Calculated properties

Calculations on Ca2PbO4 [Pbam] with r2SCAN+rVV10 yield a density of 6.11 g/cm^3, an E_compound − E_competing phases of -46 meV per atom and a cohesive energy E_c of 5.13 eV/atom.
With an optimally tuned hybrid (PBE-based), we obtain for Ca2V2O7 [P-1] a calculated E_g^dir − E_g (optimally tuned hybrid) of 0.04 eV, a tuned SR EXX fraction of 23.5 % and a quadratic spread of the Wannier function used to tune the functional of 1.04 Å².
With r2SCAN, we obtain for sulfur in an interstitial position (S_i) in Ni2Si3 [P63/mmc] (remark: with one Si atom pushed out of its site) a ΔV on adding one S atom of 17.4 Å3.
Calculations on FeB-type HfSi with r2SCAN yield a B_0 of 159 GPa.
With PBEsol, we obtain for a (105) slab of Zr2TiN [Immm] a work function Φ of 3.2 eV.
With r2SCAN+rVV10, we obtain for Ba4LaS5 [I4/m] an elongation of the Wulff polyhedron of 1, a flatness of the equilibrium crystal habit of 1.067, a proportion of the equilibrium particle surface occupied by the dominant facet type of 62 %, a Wulff-shape surface energy Σγ_hkl A_hkl/ΣA_hkl of 0.53 J/m^2, a 5 nm particle formation energy of -2.271 eV/atom and an ECS sphericity of 0.81.
Calculations on Ca3Ir2Ge2 [Pbcm] with r2SCAN yield an enthalpy of formation of -0.8 eV/atom.
Calculations on Mg7In2 [C2/m] with r2SCAN yield a cell volume per atom of 22 Å³/atom.
Calculations on Mg2HgTe3 [Cc] with HSE06+D3 yield a cell volume per atom of 32 Å³/atom.
With r2SCAN+rVV10, we obtain for Cu2FeSn3S8 [R-3m] a magnetization M of 0.0 μB/atom.
With the study of adsorption in HSE06+D4 (starting from r2SCAN+rVV10's structures), we obtain for the (110) surface of AgHg2BSe4 [I-4] (slab: large) a HSE06-D4 adsorption energy of H2O of -0.60 eV.
Calculations on MnFeCo2 [P4/mmm] with r2SCAN yield a mean formation energy of a set of vacancies of 2.31 eV.